PET-OMAD-S (machine-learned potential) gives the Cd(Pb) (q = 0) defect (site 3 of 3) in triclinic Sn₂CdPb₃Se₆ [P1, #1] (24-atom cell, from the pure elements) a formation energy of 0.25 eV.

DFT-r2SCAN gives Li substituting for Ga in LaScGa2 [P4/mmm] (12.5% Li) a lattice constant a of 3.544 Å, a lattice constant c of 7.172 Å, a mean distance from the doped site to its 13 nearest neighbours of 3.243 Å and a change in volume per atom of 0.341 %.